the reaction Mo(CH2CHCH2)4* → Mo(CH2CHCH2)3(CH2CHCH)* + H* on Mo(110) precovered with 11.4 O per nm², 1.75 nm² cell | harmonic transition-state theory on RPBE//rev-vdW-DF2 (remark: the layer has a lower arrangement that the search missed; the layer rearranges into a higher form than its reference, and a lower one may exist; a lower path may have been missed; may be too fast, as any rise to the separated fragments isn't counted) | log10 of the reactive sticking probability at 300 °C, assuming no blocking by the layer -24.2
elementary step RuOF4* → RuOF3* + F* on CH3-covered Ru(0001) with 5.9 preadsorbed CH3 per nm², 1.02 nm² cell | harmonic transition-state theory on optB88-vdW//rev-vdW-DF2 (remark: the same calculation in rev-vdW-DF2 missed its lab check on clean surfaces' barriers; the saddle has no imaginary mode on a rigid slab; any barrier to entering the layer is left out; may be too fast, as any rise to the separated fragments isn't counted) | log10 of the reactive sticking probability at 300 °C, assuming no blocking by the layer 0.0